DFT results

Calculations on the reaction O-H* + O-As(NMe2)2* → (O)2As(NMe2)* + HNMe2 (later ligand exchange; following O-H* + As(NMe2)3 → O-As(NMe2)2* + HNMe2; the grafted As is bonded to one O of the surface) on a-SiO<sub>2</sub> slab with a surface OH concentration of 4.1 per nm² (simulation box cross-sectional area: 1.45 nm2) with r²SCAN+rVV10 (remark: one patch of a glass that a learned potential made; the saddle covers only part of the step) yield a H-N distance at the transition state (a bond that the reaction forms) of 1.02 Å, a As-O distance at the transition state (a bond that the reaction forms) of 2.09 Å, a O-H distance at the transition state (a bond that the reaction breaks) of 2.25 Å and a As-N distance at the transition state (a bond that the reaction breaks) of 2.27 Å.